Task: estimate the HSE06 hybrid DFT result for a neutral fluorine-site vacancy in trigonal Ba1 F6 Mn1 Zn1 [P312] (27-atom cell).
Answer: calculated widest gap near the Fermi level 1.870 eV, calculated gap between filled and empty levels 1.870 eV, net spin moment of the cell 14 μB and largest spin moment on one atom 4.644 μB

Task: estimate the r2SCAN meta-GGA result for PdIn2 [I4/mcm] (remark: doubtful).
Answer: density of states within about 0.2 eV of the Fermi level 0.349 states/eV per atom

Q: What does rVV10 give for a 2D slab of monoclinic Pt1 Te6 V2 [C2/m] (2 layers)?
A: The density of states within about 0.2 eV of the Fermi level is 0.674 states/eV per atom, the spin polarisation near the Fermi level is 45.39 % and the largest spin moment on one atom is 1.435 μB.

Task: estimate the r2SCAN meta-GGA result for Sc2Zn3Si [Fmmm].
Answer: formation energy -0.5 eV/atom

Task: estimate the HSE06+D3(BJ) result for a 2D slab of trigonal Ni1 S1 Te1 [P3m1] (1 layer) (remark: doubtful).
Answer: work function 4.3 eV

Q: What does HISS give for the (010) surface of V3Cu [Cmmm] (3.9 Å film)?
A: The work function is 4.2 eV.

Q: What does LDA+U give for P substituting for Zn in ZnWO4 [P2/c] (1 in 8)?
A: The calculated widest gap near the Fermi level is 1.524 eV and the calculated gap between filled and empty levels is 0.124 eV.

Task: estimate the PET-OMat-S (machine-learned potential) result for Cd substituting for Ga (site 1 of 2) in AgAuGa2Se4 [I-4] (1 in 10).
Answer: substitution energy 0.4 eV

Q: What does HSE06 hybrid DFT give for a copper dopant on a magnesium site (4-fold site) in orthorhombic Mg2 O4 Si1 [Cmc2₁] (1 in 20)?
A: The calculated widest gap near the Fermi level is 4.107 eV, the calculated gap between filled and empty levels is 4.107 eV, the net spin moment of the cell is 1 μB and the largest spin moment on one atom is 0.738 μB.
In experiments on undoped Mg2 O4 Si1 (forsterite, Pnma), the band gap is 8.7 eV (300 K, normal-incidence specular reflectance).

Task: estimate the r2SCAN meta-GGA result for Na substituting for Si (site 6 of 7) in 21R-SiC [R3m] (14.3% Na) (remark: doubtful: the moment doesn't fit the electron count, so bands are partly filled on this k-mesh).
Answer: net spin moment of the cell 0.876 μB and largest spin moment on one atom 0.330 μB

Q: What does r2SCAN meta-GGA give for trigonal Co7 Ir5 Rh2 [P3m1]?
A: The lattice constant a is 2.661 Å and the lattice constant c is 29.20 Å.

Task: estimate the r²SCAN+D3(BJ)-ATM+SOC result for orthorhombic Al1 Ca1 Pt1 (100) [Pnma] (14.2 Å film).
Answer: work function 4.1 eV

Q: What does r2SCAN meta-GGA give for monoclinic Ba4 Br1 Ge1 I1 Te1 [P2/m]?
A: The elastic Debye temperature is 160.6 K.

Task: estimate the rVV10 result for a sulfur dopant on a tellurium site (3-fold site) in hexagonal Sb₂Te [P3̄m1] (1 in 12).
Answer: substitution energy -0.2 eV

Task: estimate the PET-OMat-S (machine-learned potential) result for orthorhombic Cr3 V1 [Cmcm].
Answer: shear modulus (Hill average) 86.74 GPa, Young's modulus (Hill average) 229.9 GPa, Poisson's ratio (Hill average) 0.325, longitudinal speed of sound in a polycrystal 6.814 km/s, transverse speed of sound in a polycrystal 3.469 km/s and elastic Debye temperature 506.7 K

Task: estimate the HISS result for tetragonal Nb1 Rh8 (100) [I4/mmm] (8.1 Å film).
Answer: work function 4.2 eV